First-principles data

amorphous Ga17Sb23Se60 | r²SCAN+rVV10 (remark: a learned potential made the glass; this method failed its lab check; its conductivities tend to be low) | Allen-Feldman thermal conductivity (600 K): 0.182 W/(m K)